When Ta2O3F3 [Pmmn] is calculated with r²SCAN, the average volume per atom is 15.5 Å3/atom.
When MgGa2O4 [Pnma] is calculated with r²SCAN, the average volume per atom is 9.4 Å3/atom.